PBEsol (partly with r2SCAN force constants) + T-matrix gives Ti_Ga in indium gallium zinc oxide [No. 160] (ordered model, charge +1) (remark: not checked against measurements; the defect's scattering is probably a little low; a charged defect's resonance can depend on the cell's size; the real, disordered material conducts heat much less well) a lowest resonant phonon-scattering frequency (sharp or broad, from the scattering phase shifts) of 2.9 THz.
HSE06 (partly with r2SCAN force constants) + T-matrix gives Sb on Al's site in alpha-Al2O3 [R-3c] (charge +2) (remark: not checked against measurements; the defect's scattering is probably a little low; a charged defect's resonance can depend on the cell's size) a lowest resonant phonon-scattering frequency (sharp or broad, from the scattering phase shifts) of 5.3 THz.
PBEsol (partly with r2SCAN force constants) + T-matrix gives Mgᵢ in beta-silicon nitride (charge +2) (remark: not checked against measurements; the defect's scattering is probably a little low; a charged defect's resonance can depend on the cell's size; this method makes the pure crystal's conductivity far too high; rough, as an atom is too loosely held to be harmonic) a lowest resonant phonon-scattering frequency (sharp or broad, from the scattering phase shifts) of 2.9 THz.
HSE06 (partly with r2SCAN force constants) + T-matrix predicts that Hᵢ in monoclinic hafnium oxide [No. 14] (charge +1) (remark: not checked against measurements; the defect's scattering is probably a little low; a charged defect's resonance can depend on the cell's size; the host's anharmonic force constants fit less well than usual) has a lowest resonant phonon-scattering frequency (sharp or broad, from the scattering phase shifts) of 8.1 THz.
HSE06 (partly with r2SCAN force constants) + T-matrix gives interstitial Li in diamond-cubic Ge [Fd-3m] (charge +1) (remark: not checked against measurements) a lowest resonant phonon-scattering frequency (sharp or broad, from the scattering phase shifts) of 3.8 THz.
HSE06 (partly with r2SCAN force constants) + T-matrix gives I_Si in silicon-I (charge +2, 1 unpaired electron) (remark: not checked against measurements; leaves out scattering by the defect's spin or reorientation; from a small supercell, whose images affect the defect strongly) a lowest resonant phonon-scattering frequency (sharp or broad, from the scattering phase shifts) of 2.2 THz.
r2SCAN + T-matrix gives Mn_Si in 4H-silicon carbide [No. 186] (4H polytype, quasi-cubic (k) Si site, charge +1, 2 unpaired electrons) (remark: not checked against measurements; the defect's scattering is probably a little low; a charged defect's resonance can depend on the cell's size; leaves out scattering by the defect's spin or reorientation) a lowest resonant phonon-scattering frequency (sharp or broad, from the scattering phase shifts) of 6.5 THz.
PBEsol (partly with r2SCAN force constants) + T-matrix gives Sr on Ga's site in wurtzite GaN [P63mc] (charge -1) (remark: not checked against measurements; the defect's scattering is probably a little low; a charged defect's resonance can depend on the cell's size; from a small supercell, whose images affect the defect strongly) a lowest resonant phonon-scattering frequency (sharp or broad, from the scattering phase shifts) of 2.7 THz.